[ωB97M-V//ωB97X-D3(BJ)] gas-phase ligand-exchange reaction Ti(CH3)Cl3 + AlCl3 → TiCl4 + Al(CH3)Cl2 (remark: not checked against measurements): enthalpic barrier at 298 K from infinitely separated reactants along the singlet reaction path = 0.5 kJ mol⁻¹
[r2SCAN-D4//ωB97X-D3(BJ)] protolytic elimination of HI from SiH2I2 + (CH3)3CNH2 to form SiH2INHC(CH3)3 in the gas phase (remark: the same calculation in ωB97M-V missed its lab check on activation energies; the saddle lies below the separated products): enthalpic barrier at 298 K from infinitely separated reactants along the singlet reaction path = -13.8 kJ mol⁻¹